First-principles data

Task: estimate the r²SCAN result for CoPt2Cu (R-3m).
Answer: density of states within about 0.2 eV of the Fermi level 0.733 states/eV per atom, mean Fermi velocity 4.922 10⁵ m/s, spin polarisation near the Fermi level -53.21 % and largest spin moment on one atom 2.103 μB